First-principles data

Si (silicon), platinum substitutional (PtSi), charge +1, spin 1/2, about C3v symmetry, nucleus: Si with 4 Si at 2.35 to 2.37 Å, 6.04 Å from the atom with the most spin, mean of 3 alike by r2SCAN on HSE06 geometries (remark: the isotropic part lacks core polarization) => isotropic ²⁹Si hyperfine coupling a -26.7 MHz, axial ²⁹Si hyperfine coupling b (A∥ = a + 2b) -5.13 MHz
low quartz (silica), iron interstitial defect (Fe_i), charge +1, spin 3/2, about C2 symmetry, nucleus: Si with 4 O at 1.59 to 1.64 Å, 2.73 Å from the atom with the most spin by PBEsol on HSE06 geometries (remark: the isotropic part lacks core polarization) => isotropic ²⁹Si hyperfine coupling a 2.96 MHz, axial ²⁹Si hyperfine coupling b (A∥ = a + 2b) -0.72 MHz
beta-silicon nitride, antisite silicon on the nitrogen sublattice (SiN), charge +2, spin 1/2, on the N site with 3 Si at a mean 1.73 Å, about C1 symmetry, nucleus: Si with 1 N at 1.88 Å and 3 Si at 2.21 to 2.33 Å, part of the defect and with the most spin by r2SCAN on HSE06 geometries (remark: the isotropic part lacks core polarization) => isotropic ²⁹Si hyperfine coupling a -20.1 MHz, axial ²⁹Si hyperfine coupling b (A∥ = a + 2b) -56.5 MHz
3C-silicon carbide, oxygen on the carbon site (OC), 3C polytype, charge +1, spin 1/2, about Td symmetry, nucleus: Si with 3 C at 1.84 Å and 1 O at 2.02 Å, with the most spin, mean of 4 alike by HSE06 hybrid DFT (remark: the cell is far too small for this state; the isotropic part lacks core polarization) => isotropic ²⁹Si hyperfine coupling a -9.06 MHz, axial ²⁹Si hyperfine coupling b (A∥ = a + 2b) -5.25 MHz